Formula & Symmetry & System & Theory & Remark & Result \\
\hline
Ni$_6$Ag$_2$SnPb$_{11}$ & Pm & - & GGA-PBEsol & - & mean density of states in a window of roughly ±0.4 eV centred on E$_F$ 0.500 states/eV per atom \\
LaZr2CrN4 & P21/m & - & GGA-PBEsol & - & mean density of states in a window of roughly ±0.4 eV centred on E$_F$ 0.466 states/eV per atom \\
Hf$_3$Ir$_2$CuAl$_3$ & P31m & In$_{\mathrm{Ir}}$ center, on 1 of 6 sublattice sites & DFT-LDA & - & mean density of states in a window of roughly ±0.4 eV centred on E$_F$ 0.409 states/eV per atom \\
Be$_{12}$Ti & C2/m & Ti$_{\mathrm{Be}}^{×}$ center (12-fold site), 26 atoms per supercell & r²SCAN & - & mean density of states in a window of roughly ±0.4 eV centred on E$_F$ 0.213 states/eV per atom \\
Cu$_3$Sn & P6$_3$/mmc & Ta$_{\mathrm{Cu}}$ center, on 1 of 18 sublattice sites & SCAN+rVV10 & doubtful: the cell isn't fully relaxed & mean density of states in a window of roughly ±0.4 eV centred on E$_F$ 0.309 states/eV per atom \\
TaAl$_7$ & Fm$\bar{3}$m & Al$_{\mathrm{Ta}}^{×}$ center, 64 atoms per supercell & SG4 & - & mean density of states in a window of roughly ±0.4 eV centred on E$_F$ 0.556 states/eV per atom \\
Hf$_3$TiPd$_2$ & P4mm & V$_{\mathrm{Pd}}^{×}$ center (8-fold site), 24 atoms per supercell & SOGGA & - & mean density of states in a window of roughly ±0.4 eV centred on E$_F$ 0.781 states/eV per atom \\
Ruddlesden–Popper Sr3V2O7 & I4/mmm & - & BEEF-vdW & - & mean density of states in a window of roughly ±0.4 eV centred on E$_F$ 0.330 states/eV per atom \\
Ti$_8$Sn & I4/mmm & Sn$_{\mathrm{Ti}}^{×}$ center (next to 2 Sn and 10 Ti), 27 atoms per supercell & GGA-PBEsol & - & mean density of states in a window of roughly ±0.4 eV centred on E$_F$ 1.240 states/eV per atom \\
TaVMnOs & I4/mmm & - & GGA-PBEsol & - & mean density of states in a window of roughly ±0.4 eV centred on E$_F$ 1.067 states/eV per atom; enthalpy of mixing ΔH$_{mix}$ from the P4/mmm end members Ta$_2$MnOs and V$_2$MnOs 39.70 meV atom⁻¹ \\
La$_2$Pt$_3$Sn & P6$_3$/mmc & - & MS0 & - & mean density of states in a window of roughly ±0.4 eV centred on E$_F$ 0.700 states/eV per atom \\
CoPt$_3$ & Pm$\bar{3}$m & Re$_{\mathrm{Co}}$ center, on 1 of 8 sublattice sites & GGA-PBEsol & - & mean density of states in a window of roughly ±0.4 eV centred on E$_F$ 1.313 states/eV per atom; spin polarisation near the Fermi level -41.09 %; M$_{tot}$ per cell 19.85 μB; largest atomic spin magnetic moment 2.052 μB \\
Pd$_6$NiAg & P4/mmm & - & HSEsol & - & mean density of states in a window of roughly ±0.4 eV centred on E$_F$ 0.470 states/eV per atom; spin polarisation near the Fermi level -51.06 %; largest atomic spin magnetic moment 1.431 μB \\
Y$_3$Ni$_8$Ag & R3m & - & HSE & - & mean density of states in a window of roughly ±0.4 eV centred on E$_F$ 0.518 states/eV per atom \\
Co$_2$GaGe & Fm$\bar{3}$m & V$_{\mathrm{Ge}}^{×}$ center, 32 atoms per supercell & r²SCAN & - & mean density of states in a window of roughly ±0.4 eV centred on E$_F$ 0.439 states/eV per atom; spin polarisation near the Fermi level 14.15 %; largest atomic spin magnetic moment 0.760 μB \\
Ca$_5$Y$_3$S$_8$ & R$\bar{3}$m & Pb$_{\mathrm{Ca}}$ center (site 1 of 3), on 1 of 10 sublattice sites & GGA-PBEsol & - & mean density of states in a window of roughly ±0.4 eV centred on E$_F$ 0.268 states/eV per atom \\
Cu$_8$GaAl$_2$ & P$\bar{1}$ & Au$_{\mathrm{Cu}}$ center (site 3 of 4), on 1 of 24 sublattice sites & vdW-DF-C09 & - & mean density of states in a window of roughly ±0.4 eV centred on E$_F$ 0.260 states/eV per atom \\
Ba2CoNiGa4 & P-1 & - & r2SCAN+rVV10 & - & mean density of states in a window of roughly ±0.4 eV centred on E$_F$ 0.649 states/eV per atom \\
B20 NiSi & P213 & Be substituting for Si, 1 in 16 & mBEEF & - & mean density of states in a window of roughly ±0.4 eV centred on E$_F$ 0.298 states/eV per atom \\
Ba2SnSb2 & C2/m & - & r²SCAN & - & mean density of states in a window of roughly ±0.4 eV centred on E$_F$ 0.377 states/eV per atom \\
RhCu3Al6 & P3m1 & In substituting for Al (site 1 of 6), 1 in 18 & HSE & - & mean density of states in a window of roughly ±0.4 eV centred on E$_F$ 0.158 states/eV per atom \\
Hf$_2$GaAl$_3$ & R$\bar{3}$m & - & LDA (VWN) & - & mean density of states in a window of roughly ±0.4 eV centred on E$_F$ 0.368 states/eV per atom \\
TaCuAl6 & P4/mmm & neutral Al vacancy (next to 8 Al and 4 Cu), 32-atom cell & r2SCAN-L & - & mean density of states in a window of roughly ±0.4 eV centred on E$_F$ 0.476 states/eV per atom \\
SnCo$_3$Ge$_2$ & P6/mmm & - & AM05 & - & mean density of states in a window of roughly ±0.4 eV centred on E$_F$ 0.588 states/eV per atom \\